Simulation summary

t-HfO2:Sc (P42/nmc) with 6.25% Sc on the cation sublattice and 1.56% charge-compensating V_O on the O sublattice, in-plane lattice fixed to the polar phase's (001) plane at -1% biaxial strain, most stable orientation of this phase, one Hf30Sc2O63 special quasirandom structure; HSE06 on r²SCAN+rVV10 geometries (remark: not checked against measurements); energy of the highest filled state with respect to the polar Pca2_1 film's, with the anions as the alignment reference -0.10 eV; conduction band edge relative to that of the polar Pca21 film, with levels aligned at the anions 0.62 eV
ZrO2, tetragonal, S.G. P42/nmc, 12.5% of cation sites occupied by Ti, in-plane lattice fixed to the polar phase's (111) plane at 0% biaxial strain, most stable orientation of this phase, one Zr28Ti4O64 special quasirandom structure; HSE06 on r²SCAN+rVV10 geometries (remark: not checked against measurements); energy of the highest filled state with respect to the polar Pca2_1 film's, with the anions as the alignment reference -0.12 eV; conduction band edge relative to that of the polar Pca21 film, with levels aligned at the anions 0.13 eV